With Boltzmann equation in the hybrid HSE06, we obtain for SiPS [Pbam] (temperature: 300) an orientationally averaged κ_ph at room temperature from the BTE with HSE06 force constants of 16.42 W/(m K), a HSE06 lattice thermal conductivity along the least conductive direction at room temperature of 10.09 W/(m K), a κ_L,max/κ_L,min (HSE06, 300 K) of 2.9, a mode-averaged phonon linewidth normalized by frequency at room temperature with the HSE06 hybrid functional of 0.9 % and a HSE06 BTE fraction of phonon thermal conductivity arising from intermode tunneling at room temperature of 0.71 %.
Calculations on BaLaFeO4 [I4mm] with r2SCAN+U yield a mass per unit volume of 6.50 g/cm3 and an energy relative to the most stable decomposition products of 33 meV per atom.
Calculations on ReMnB2 [Pmc21] with DFT (r2SCAN) yield a transport spin polarization (negative if minority spins dominate) of 0.00 %, a ħω_p (minimum over directions) of 3.11 eV, a maximum directional plasma frequency ω_p,max of 3.38 eV, a bulk resistivity times mean free path, ρ_0λ of 16.8 10⁻¹⁶ Ω m², a product of bulk resistivity and mean free path along the most favourable axis of 14.7 10⁻¹⁶ Ω m² and a worst-axis ρλ product of 19.1 10⁻¹⁶ Ω m².
Calculations on Ba2TiNb4O9 [P4/mmm] with DFT (r2SCAN) yield a mass per unit volume of 6.64 g/cm3, an energy relative to the most stable decomposition products of 7 meV per atom, a cohesive energy of 6.64 eV/atom and a density of states at the Fermi level of 0.19 per eV per atom.